Simulation summary

CuAgZr4 in No. 123 | DFT (PBEsol) | elastic stiffness coefficient c33: 144.8 GPa | elastic stiffness coefficient c44: 69.05 GPa | VRH Poisson's ratio: 0.333 | longitudinal wave velocity of the polycrystalline aggregate: 4.790 km s⁻¹ | shear sound speed (polycrystalline): 2.400 km s⁻¹ | elastic-constant Debye temperature TD: 297.1 K
ordered Hg0.2Zn0.8Te in No. 82 | r2SCAN meta-GGA | elastic stiffness coefficient c33: 67.08 GPa | elastic stiffness coefficient c44: 30.49 GPa | highest zone-center phonon frequency of the computed cell: 178.7 1/cm | VRH Poisson's ratio: 0.296 | longitudinal wave velocity of the polycrystalline aggregate: 3.559 km s⁻¹ | shear sound speed (polycrystalline): 1.915 km s⁻¹
Y2SiS in I41/amd | DFT (PBEsol) | elastic stiffness coefficient c33: 201.2 GPa | elastic stiffness coefficient c44: 33.77 GPa | VRH Poisson's ratio: 0.238 | longitudinal wave velocity of the polycrystalline aggregate: 5.853 km s⁻¹ | shear sound speed (polycrystalline): 3.432 km s⁻¹ | elastic-constant Debye temperature TD: 402.8 K
Ir5Cr in No. 189 | DFT (PBEsol) | elastic stiffness coefficient c33: 702.1 GPa | elastic stiffness coefficient c44: 130.7 GPa | VRH Poisson's ratio: 0.295 | longitudinal wave velocity of the polycrystalline aggregate: 5.440 km s⁻¹ | shear sound speed (polycrystalline): 2.933 km s⁻¹ | elastic-constant Debye temperature TD: 408.3 K
Cu2PbSrSb2 in No. 164 | DFT (PBEsol) | elastic stiffness coefficient c33: 61.93 GPa | elastic stiffness coefficient c44: 30.27 GPa | VRH Poisson's ratio: 0.288 | longitudinal wave velocity of the polycrystalline aggregate: 3.567 km s⁻¹ | shear sound speed (polycrystalline): 1.947 km s⁻¹ | elastic-constant Debye temperature TD: 222.5 K
Hf2Ti2O in P4/mmm | HSE06 hybrid DFT | elastic stiffness coefficient c33: 278.0 GPa | elastic stiffness coefficient c44: 117.2 GPa | VRH Poisson's ratio: 0.253 | longitudinal wave velocity of the polycrystalline aggregate: 5.256 km s⁻¹ | shear sound speed (polycrystalline): 3.023 km s⁻¹ | elastic-constant Debye temperature TD: 395.6 K
GaGe2Sb in No. 122 | DFT (PBEsol) | elastic stiffness coefficient c33: 89.64 GPa | elastic stiffness coefficient c44: 42.46 GPa | VRH Poisson's ratio: 0.246 | calculated Vickers hardness (empirical relation): 5.156 GPa | longitudinal wave velocity of the polycrystalline aggregate: 4.331 km s⁻¹ | shear sound speed (polycrystalline): 2.514 km s⁻¹
MgNi2AuN in P4/mmm | DFT (PBEsol) | elastic stiffness coefficient c33: 248.5 GPa | elastic stiffness coefficient c44: 45.96 GPa | Drude ħω_p (rms average over x, y and z): 3.760 eV | free-carrier plasma energy in the ab plane: 3.580 eV | Drude ħω_p (c-axis component): 4.095 eV | direction-averaged ρλ: 11.53 10⁻¹⁶ Ω m²
Pt6TiZn in No. 123 | HSE06 hybrid DFT | elastic stiffness coefficient c33: 343.9 GPa | elastic stiffness coefficient c44: 116.8 GPa | VRH Poisson's ratio: 0.326 | longitudinal wave velocity of the polycrystalline aggregate: 4.571 km s⁻¹ | shear sound speed (polycrystalline): 2.325 km s⁻¹ | elastic-constant Debye temperature TD: 316.1 K
Fe2CoGe in P4/mmm | DFT (PBEsol) | elastic stiffness coefficient c33: 314.9 GPa | elastic stiffness coefficient c44: 79.91 GPa | largest single-site spin moment (m_max): 2.240 μ_B
TlBaO6I in No. 149 | HSE06 hybrid DFT | elastic stiffness coefficient c33: 86.39 GPa | elastic stiffness coefficient c44: 29.25 GPa | VRH Poisson's ratio: 0.328 | longitudinal wave velocity of the polycrystalline aggregate: 4.396 km s⁻¹ | shear sound speed (polycrystalline): 2.224 km s⁻¹ | elastic-constant Debye temperature TD: 290.7 K
BiAl2Ni3 in No. 187 | HSE06 hybrid DFT | elastic stiffness coefficient c33: 266.5 GPa | elastic stiffness coefficient c44: 40.61 GPa | VRH Poisson's ratio: 0.321 | longitudinal wave velocity of the polycrystalline aggregate: 5.035 km s⁻¹ | shear sound speed (polycrystalline): 2.584 km s⁻¹ | elastic-constant Debye temperature TD: 345.7 K
HfGeAs in No. 129 | DFT (PBEsol) | elastic stiffness coefficient c33: 247.8 GPa | elastic stiffness coefficient c44: 56.27 GPa | Drude ħω_p (rms average over x, y and z): 5.277 eV | free-carrier plasma energy in the ab plane: 6.141 eV | Drude ħω_p (c-axis component): 2.847 eV | direction-averaged ρλ: 14.15 10⁻¹⁶ Ω m²
IrLaSiO in No. 129 | DFT (PBEsol) | elastic stiffness coefficient c33: 349.6 GPa | elastic stiffness coefficient c44: 57.75 GPa | VRH Poisson's ratio: 0.303 | longitudinal wave velocity of the polycrystalline aggregate: 5.301 km s⁻¹ | shear sound speed (polycrystalline): 2.820 km s⁻¹ | elastic-constant Debye temperature TD: 370.5 K
Zr3CN in No. 148 | DFT (PBEsol) | elastic stiffness coefficient c33: 348.6 GPa | elastic stiffness coefficient c44: 105.7 GPa | VRH Poisson's ratio: 0.286 | longitudinal wave velocity of the polycrystalline aggregate: 6.943 km s⁻¹ | shear sound speed (polycrystalline): 3.798 km s⁻¹ | elastic-constant Debye temperature TD: 516.2 K
Rh2Ir7 in No. 162 | DFT (PBEsol) | elastic stiffness coefficient c33: 730.1 GPa | elastic stiffness coefficient c44: 207.5 GPa | VRH Poisson's ratio: 0.241 | longitudinal wave velocity of the polycrystalline aggregate: 5.729 km s⁻¹ | shear sound speed (polycrystalline): 3.346 km s⁻¹ | elastic-constant Debye temperature TD: 459.2 K
Rh4ZnGe2 in P4/mmm | DFT (PBEsol) | elastic stiffness coefficient c33: 351.5 GPa | elastic stiffness coefficient c44: 78.27 GPa | VRH Poisson's ratio: 0.318 | longitudinal wave velocity of the polycrystalline aggregate: 5.599 km s⁻¹ | shear sound speed (polycrystalline): 2.895 km s⁻¹ | elastic-constant Debye temperature TD: 399.1 K
BiCu3Te4 in No. 139 | DFT (PBEsol) | elastic stiffness coefficient c33: 160.2 GPa | elastic stiffness coefficient c44: 17.61 GPa | VRH Poisson's ratio: 0.344 | longitudinal wave velocity of the polycrystalline aggregate: 3.541 km s⁻¹ | shear sound speed (polycrystalline): 1.729 km s⁻¹ | elastic-constant Debye temperature TD: 202.1 K
ZnCu2I4 in No. 111 | GFN1-xTB (tight binding) | elastic stiffness coefficient c33: 37.43 GPa | elastic stiffness coefficient c44: 17.00 GPa | VRH Poisson's ratio: 0.284 | longitudinal wave velocity of the polycrystalline aggregate: 2.853 km s⁻¹ | shear sound speed (polycrystalline): 1.566 km s⁻¹ | elastic-constant Debye temperature TD: 162.4 K
Sc4S in No. 166 | HSE06 hybrid DFT | elastic stiffness coefficient c33: 143.7 GPa | elastic stiffness coefficient c44: 21.92 GPa | VRH Poisson's ratio: 0.349 | longitudinal wave velocity of the polycrystalline aggregate: 5.561 km s⁻¹ | shear sound speed (polycrystalline): 2.680 km s⁻¹ | elastic-constant Debye temperature TD: 316.5 K
BiInCl6 in No. 149 | BEEF-vdW | elastic stiffness coefficient c33: 16.86 GPa | elastic stiffness coefficient c44: 1.86 GPa | VRH Poisson's ratio: 0.330
Cu2NbTiSi4 in No. 99 | DFT (PBEsol) | elastic stiffness coefficient c33: 250.6 GPa | elastic stiffness coefficient c44: 132.3 GPa | VRH Poisson's ratio: 0.217 | longitudinal wave velocity of the polycrystalline aggregate: 7.335 km s⁻¹ | shear sound speed (polycrystalline): 4.407 km s⁻¹ | elastic-constant Debye temperature TD: 608.5 K
Al2LaMg in No. 123 | HSE06 hybrid DFT | elastic stiffness coefficient c33: 115.6 GPa | elastic stiffness coefficient c44: 53.22 GPa | VRH Poisson's ratio: 0.179 | longitudinal wave velocity of the polycrystalline aggregate: 5.552 km s⁻¹ | shear sound speed (polycrystalline): 3.472 km s⁻¹ | elastic-constant Debye temperature TD: 396.8 K
Sr3ZnMg3Si2 in P-62m | DFT (PBEsol) | elastic stiffness coefficient c33: 63.76 GPa | elastic stiffness coefficient c44: 37.35 GPa | VRH Poisson's ratio: 0.248 | longitudinal wave velocity of the polycrystalline aggregate: 4.757 km s⁻¹ | shear sound speed (polycrystalline): 2.754 km s⁻¹ | elastic-constant Debye temperature TD: 310.1 K